We ran HSE on Zn(IO₃)₂ in No. 4 and found that its calculated smallest direct band-gap energy E_g,dir is 4.96 eV, its D_calc is 4.98 g cm⁻³ and its E_hull (compound itself excluded from the hull) is -91 meV/atom. Experiment gives Zn(IO3)2 (phase not stated) a density of 5.063 g/cm³ (278 K). We ran HSE on corundum-type In₂O₃ and found that its calculated smallest direct band-gap energy E_g,dir is 2.78 eV, its calculated E_gap with SO coupling is 2.78 eV, its D_calc is 7.27 g cm⁻³ and its E_hull (compound itself excluded from the hull) is 26 meV/atom. When it is measured, the band gap is 3.0 eV (corundum type, approximate) and the density is 7.31 g/cm³ (rhombohedral). When In2O3 (bixbyite, Ia-3) is measured, the band gap is 2.9 eV (direct).